{"compound": "a-HfO2 (6.7 OH/nm²)", "system": "surface O atom (bonded to 3 Hf, and to Ti of the adsorbate; 2.7 Å below the adsorbate-free surface's top heavy atom) beside intact adsorbed Ti(OMe)4, coverage = 0.84/nm2", "method": "PBEsol ΔSCF on r2SCAN+rVV10 geometries", "remark": "its lab check passed, but had no case like this; one small patch, and a learned potential made the glass; a bond of the surface opens", "core-level O 1s binding energy (from the vacuum level of the adsorbate-free surface, calibrated to one measured line) [eV]": 535.32, "core-level O 1s binding-energy shift (relative to the substrate's own line) [eV]": 0.81}